A nearest-neighbor S$_{\mathrm{C}}$–O$_{\mathrm{i}}$ pair in 4H-silicon carbide (P6$_3$mc) (4H polytype, charge 0, Cs symmetry, local vibrational mode: the highest of 2) was studied in PBEsol at r2SCAN's lattice (remark: the structure may be metastable in r2SCAN; may lie within the host's longitudinal optical band), where its harmonic vibrational frequency equals 972 cm⁻¹.
the dissociative attachment process e + Si(O)HBr → Br + Si(O)H⁻ in the gas phase was studied in PBE0-D3(BJ)//ωB97X-D3(BJ) (remark: not checked against measurements), where its thermodynamic energy threshold E$_{thr}$ at 0 K equals 1.83 eV.
Within LAK on r2SCAN geometries, an O atom (bonded to 4 Zn at 1.93 to 2.12 Å) in InGaZnO$_4$ in the amorphous phase (defect-free, melt-quenched sample 8) (remark: such values missed their lab check; a learned potential made the glass) is found to have an electric quadrupole coupling constant C_Q of the O-17 nucleus of 3.21 MHz.
Within ωB97M(2)//PBE0-D3(BJ), the gas-phase reaction Mo(acac)3 → Mo(CH3C(O)CHC(CH2)O)(acac)2 + H (acac: acetylacetonate) (remark: not checked against measurements) is found to have a Δ$_r$H(298 K) of 347.5 kJ/mol.
Within ωB97M-V//ωB97X-D3(BJ), gaseous CrI2 (name: chromium diiodide) (remark: spin-contaminated) is found to have a change in cation energy upon geometry optimization from the neutral structure (cation rearranges) of -0.29 eV.
Within r2SCAN+rVV10, β-Si$_3$N$_4$(0001) with 6.0 NH$_2$ and 6.0 NH per nm², after replacing 4.0 NH$_2$ per nm² by F (1.50 nm² supercell) is found to have a change in vacuum level on surface modification, aligned to the potential in the slab interior of 1.23 eV.
the gas-phase reaction RhCp(CO)(CNMe) → RhCp(CNMe) + CO (CNMe: methyl isocyanide) was studied in PBE0-D3(BJ), where its R(Rh-C_LG) in the reactant, LG = leaving group equals 1.829 angstrom, its total Wiberg-Mayer bond order to the leaving ligand equals 1.10, its compliance-based force constant of the bond that breaks equals 355 N/m, its q$_{Bader}$(leaving ligand) in the reactant equals -0.19 e and its electronic dissociation energy to unrelaxed fragments equals 268 kJ/mol.
the gas-phase reaction NHCl2 → NCl2 + H was studied in PBE0-D3(BJ), where its R(N-H_LG) in the reactant, LG = leaving group equals 1.018 angstrom, its total Wiberg-Mayer bond order to the leaving ligand equals 0.86, its compliance-based force constant of the bond that breaks equals 675 N/m, its q$_{Bader}$(leaving ligand) in the reactant equals 0.42 e and its electronic dissociation energy to unrelaxed fragments equals 349 kJ/mol.
The etch step *Hf + *OH + HF(g) + HF(g) → *Hf-F + HF(g) + H2O(g) (HF turning OH into H2O, with a second HF as the proton's relay) on aminated (001) monoclinic HfO$_2$ covered by 3.8 bridging NH$_2$ and 3.8 bridging OH per square nanometre (1.06 nm² supercell) was studied in r2SCAN+rVV10 (remark: other bonds change too; the surface is metastable, as it has a lower form), where its ZPE(separated products) − ZPE(separated reactants) equals 0.00 eV.
the gas-phase reaction Si(NHEt)(NMe2)3 → Si(NH2)(NMe2)3 + C2H4 was studied in ωB97M(2)//PBE0-D3(BJ) (remark: not checked against measurements), where its ΔH$_{rxn}$ at 298 K equals 70.8 kJ/mol.
A surface Zr atom (bonded to 6 O, and to O of the adsorbate; 1.1 Å below the adsorbate-free surface's top heavy atom) beside the adsorbed product of the step O-H* + MoO2Cl2 → O-MoO2Cl* + HCl on hydroxylated monoclinic ZrO2(001), with 7.5 bridging OH per nm² (coverage 0.93 per nm²) was studied in r2SCAN+rVV10 (remark: the product may have lower forms), where its shortest Zr–O bond equals 2.01 angstrom, its Zr-O bond length (max) equals 2.29 angstrom and its Zr–O bond length to the adsorbate equals 2.32 angstrom.
Within HSE06-D3(BJ)//r2SCAN+rVV10, MgCl2(10-14) (1.56 nm² cell) is found to have a highest occupied state of the slab relative to the vacuum level of -8.43 eV and a conduction band edge position of the slab vs. vacuum of -1.74 eV.
The etch step (*O)SiF3 + HF(g) + HF(g) → *OH + HF(g) + SiF4(g) (HF breaking the last Si-O back bond, with a second HF as the proton's relay; once the site has reacted with 2 HF) on F/α-cristobalite SiO$_2$(101) at a coverage of 4.9 nm⁻² (cell area 1.63 nm²) was studied in HSE06-D3(BJ)//r2SCAN+rVV10, where its calculated electronic gap of the starting thin slab model, counting surface states equals 8.10 eV, its slab valence band maximum (VBM) including surface states, relative to vacuum, before reaction equals -10.12 eV, its pre-reaction lowest unoccupied energy level of the slab with respect to vacuum equals -2.02 eV, its calculated electronic gap of the thin slab model at the TS geometry, counting surface states equals 8.06 eV, its calculated thin-slab band gap including surface states after the reaction step and removal of any gaseous product equals 8.00 eV and its position of the slab's highest occupied electronic level after the step and loss of any gaseous product (vacuum level set to zero) equals -10.08 eV.
the gas-phase dissociative ionization e⁻ + TeH(OSiMe3) → TeH⁺ + OSiMe3 + 2 e⁻ was studied in ωB97M-V//ωB97X-D3(BJ) (remark: not checked against measurements), where its thermodynamic energy threshold E$_{thr}$ at 0 K equals 11.65 eV.
the gas-phase oxidative addition Ir(Me-amd)(CO)2 + H2 → IrH2(Me-amd)(CO)2 (Me-amd: N,N'-dimethylacetamidinate) was studied in transition-state theory with Eckart tunneling on PBE0-D3(BJ)//ωB97X-D3(BJ) (remark: the same calculation in ωB97M-V missed its lab check on rates; may be far slower at low pressure), where its log10 k$_{HPL}$ at 100 °C (k in cm³/molecule/s) equals -22.6, its log10 k$_{HPL}$ at 200 °C (k in cm³/molecule/s) equals -20.4, its log10 k$_{HPL}$ at 300 °C (k in cm³/molecule/s) equals -18.9 and its log10 k$_{HPL}$ at 400 °C (k in cm³/molecule/s) equals -17.8.
Within DD-PBE0 on r2SCAN geometries, an extra Ni atom in organosilicate glass (SiCOH) with two methyl groups to three Si (charge +1, Fermi level at mid-gap, mean over cells' lowest sites) (remark: not checked against measurements; the glass is a bond-switching model) is found to have a solution energy with a gas-phase Ni atom as reference of -1.87 eV.